{"compound": "CuLi2Sn", "space_group": "Fm-3m", "method": "LAK", "remark": "doubtful: it includes the strain energy of another functional's geometry", "formation energy [eV/atom]": -0.14}
{"compound": "half-Heusler VNiAs", "space_group": "F-43m", "method": "DFT-PBE", "formation energy [eV/atom]": -0.19}
{"compound": "Pd5In", "space_group": "Pmm2", "method": "DFT-PBEsol", "formation energy [eV/atom]": -0.16}
{"compound": "B3NPAs", "space_group": "P3m1", "method": "DFT-PBEsol", "remark": "doubtful: it includes the strain energy of another functional's geometry", "formation energy [eV/atom]": -0.07}
{"compound": "Na6GeTe", "space_group": "P-6m2", "method": "LAK", "remark": "doubtful: it includes the strain energy of another functional's geometry", "formation energy [eV/atom]": -0.36}
{"compound": "LaAlY2O6", "space_group": "P3m1", "method": "DFT-PBE", "formation energy [eV/atom]": -3.10}
{"compound": "Hf3VCN3", "space_group": "Amm2", "method": "DFT-PBE", "formation energy [eV/atom]": -1.40}
{"compound": "ZnSiO3 (zinc metasilicate)", "space_group": "C2/m", "method": "DFT (LDA)", "remark": "doubtful: it includes the strain energy of another functional's geometry", "formation energy [eV/atom]": -2.53, "experiment": "ZnSiO3 (phase not stated): formation enthalpy -1260 kJ/mol (298 K)"}
{"compound": "CoPt2Si6", "space_group": "Immm", "method": "DFT-PBEsol", "formation energy [eV/atom]": -0.54}
{"compound": "PbSiGe2", "space_group": "Ima2", "system": "C2 order", "method": "DFT-PBEsol", "formation energy [eV/atom]": 0.23}
{"compound": "Ti3Cu", "space_group": "Pm-3n", "method": "LAK", "formation energy [eV/atom]": 0.01}
{"compound": "ordered In0.75Ga0.25N", "space_group": "P6_3mc", "method": "PBE+D2", "remark": "doubtful: it includes the strain energy of another functional's geometry", "formation energy [eV/atom]": -0.14}
{"compound": "delta-Ni2Al3", "space_group": "P-3m1", "method": "MACE-MPA-0 (machine-learned potential)", "formation energy [eV/atom]": -0.61, "experiment": "formation enthalpy -282.6 kJ/mol, or -0.5858 eV/atom (δ)"}
{"compound": "Cu2CoSe3", "space_group": "P-6m2", "method": "DFT-PBE", "formation energy [eV/atom]": -0.04}
{"compound": "AgGaSe2 (silver gallium selenide)", "space_group": "P3m1", "method": "MACE-MPA-0 (machine-learned potential)", "formation energy [eV/atom]": -0.36, "experiment": "AgGaSe2 (I-42d): formation enthalpy -239.4 kJ/mol (298 K, EMF)"}
{"compound": "ordered Sc0.75In0.25N", "space_group": "C2/m", "method": "DFT-PBEsol", "formation energy [eV/atom]": -1.47}
{"compound": "ordered W0.5Mo0.5N", "space_group": "P-3m1", "method": "DFT-PBE", "remark": "doubtful: it includes the strain energy of another functional's geometry", "formation energy [eV/atom]": -0.30}
{"compound": "ZrTi3O8", "space_group": "P3m1", "method": "SevenNet-l3i5 (machine-learned potential)", "formation energy [eV/atom]": -3.04}
{"compound": "TaW3S8", "space_group": "P-6m2", "method": "DFT (r2SCAN)", "remark": "doubtful: it includes the strain energy of another functional's geometry", "formation energy [eV/atom]": -0.97}
{"compound": "BaHfO2S", "space_group": "P4/mmm", "method": "DFT (r2SCAN)", "formation energy [eV/atom]": -3.05}
{"compound": "SiC", "space_group": "Imm2", "method": "DFT (r2SCAN)", "remark": "doubtful: it includes the strain energy of another functional's geometry", "formation energy [eV/atom]": 0.34, "experiment": "SiC (β, F-43m): formation enthalpy -65 kJ/mol (298.15 K)"}
{"compound": "MgScLuO4", "space_group": "I4mm", "method": "DFT-PBE", "formation energy [eV/atom]": -2.88}
{"compound": "IrPt", "space_group": "Pm-3m", "method": "PET-OMat-S (machine-learned potential)", "formation energy [eV/atom]": 0.37}
{"compound": "BaCaHf2O6", "space_group": "P4/mmm", "method": "DFT-PBEsol", "formation energy [eV/atom]": -3.33}
{"compound": "B2 ZnTi", "method": "PET-OMat-S (machine-learned potential)", "formation energy [eV/atom]": -0.20}
{"compound": "LiSbO2", "space_group": "R-3m", "method": "MS2", "remark": "doubtful: it includes the strain energy of another functional's geometry", "formation energy [eV/atom]": -1.32}
{"compound": "SnSi2CO8", "space_group": "P-4m2", "method": "SCAN", "remark": "doubtful: it includes the strain energy of another functional's geometry", "formation energy [eV/atom]": -1.93}
{"compound": "ordered In0.5Al0.5Sb", "space_group": "F-43m", "method": "DFT (LDA)", "remark": "doubtful: it includes the strain energy of another functional's geometry", "formation energy [eV/atom]": -0.11}
{"compound": "ordered Ge0.5Si0.5O2", "space_group": "C222_1", "method": "DFT-PBE", "formation energy [eV/atom]": -2.20}
{"compound": "FeCoPt", "space_group": "P3m1", "method": "DFT-PBEsol", "formation energy [eV/atom]": 0.02}
{"compound": "Sr2MnFeO6", "space_group": "P4/mmm", "method": "DFT (LDA)", "remark": "doubtful: it includes the strain energy of another functional's geometry", "formation energy [eV/atom]": -2.62}
{"compound": "Pb2ZrTiO6", "space_group": "Pmm2", "method": "DFT-PBE", "formation energy [eV/atom]": -2.39}